Simulation summary

Compound, Space group, Functional, Result
cubic Ra2MgWO6, Fm-3m, r²SCAN, calculated least direct gap 3.38 eV; calculated band gap with spin-orbit coupling 3.34 eV
tetragonal In3GaSb4, I-42m, r2SCAN+rVV10, formation energy -0.20 eV per atom
BiPdSbO6, P312, r²SCAN, elastic constant (C11) 270 GPa; elastic constant (C12) 135 GPa; elastic constant (C13) 108 GPa; elastic constant (C33) 170 GPa; elastic constant (C44) 74.1 GPa; elastic constant (C15) 17.1 GPa
tetragonal CuAlOTe, P4/nmm, r²SCAN, quadrupole coupling size (Al) 2.35 MHz; highest NQR line (Al) 0.706 MHz; field gradient Vzz (O) -1.42 ×10²¹ V/m²; field gradient's asymmetry (O) 0.00; quadrupole coupling size (O) 0.877 MHz; highest NQR line (O) 0.263 MHz